Simulation summary

Task: estimate the r²SCAN+rVV10 result for the reaction O-SiMe2(NMe2)* + NH2 → O-SiMe2(NMeCH2)* + NH3 (hydrogen abstraction by a radical; following O-H* + SiMe2(NMe2)2 → O-SiMe2(NMe2)* + HNMe2; the grafted Si is bonded to one O of the surface) on α-cristobalite SiO2(101) with 4.9 Q3 silanols (single Si-OH) per nm² (1.63 nm² cell).
Answer: transition-state interatomic distance of the N–H bond made in the reaction 1.44 Å, transition-state interatomic distance of the C–H bond broken in the reaction 1.23 Å and lower bound on the imaginary vibrational wavenumber of the transition state 733 cm-1

Q: What does r²SCAN+rVV10 give for the etch step *NH + HCl(g) → Cl (on 1 Ga) + *NH-H (HCl splitting its H-Cl bond) on GaN(10-10), with one F on each top Ga and one H on each top N (0.99 nm² cell)?
A: The N-H distance at the transition state (a bond that the reaction forms) is 1.22 Å, the chlorine–hydrogen separation in the transition state for the bond that breaks is 1.60 Å and the ν_imag(TS) (lower bound) is 481 cm-1.